Within our DFT code (r2SCAN), ZnTe (dopant: P, doping density: 10^18.3/cm³, growth: 1000 °C at anion share 0.4) is found to have a log10 of the hole concentration in cm⁻³ of 18.53, an acceptor ionization energy of 0.0447 eV and a supersaturation expressed as a chemical potential difference of -0.932 eV. ThAlGeSi (Cmcm, orthorhombic) was studied in r2SCAN, where its mass per unit volume equals 7.47 g/cm^3, its formation energy ΔEcp relative to the most competing phases equals 90 meV per atom, its cohesive energy Ec equals 4.95 eV per atom and its DOS at the Fermi level equals 0.49 per eV per atom. the F–Si–O–Si–Br dimer structure under −1% strain was studied in VASP (PBE, initial state), where its O 1s core-level shift equals -0.35 eV and its ΔBE(Si 2p, left atom) equals 0.86 eV. Within r2SCAN, the (001) surface of BaNi2Ge2 (barium nickel germanide) (I4/mmm, tetragonal) (non-spin-polarized) is found to have a surface energy γ of 0.81 J m⁻². RbNaMg2H6 (P4/mmm) was studied in r2SCAN (remark: without LO-TO splitting), where its highest phonon wavenumber at q = 0 (without LO–TO splitting) equals 1560 1/cm. Ir3Zn intermetallic (P63/mmc, hexagonal) was studied in r2SCAN, where its ΔHf equals 0.07 eV per atom. The (111) surface of PtIn3 intermetallic (Cmce, orthorhombic) was studied in PBE, where its surface energy γ equals 0.54 J m⁻². Within PBE, Ba2NbMo3P4 (P42/mcm) is found to have a mass per unit volume of 6.08 g/cm^3, a formation energy ΔEcp relative to the most competing phases of 50 meV per atom, a cohesive energy Ec of 5.10 eV per atom and a DOS at the Fermi level of 0.51 per eV per atom.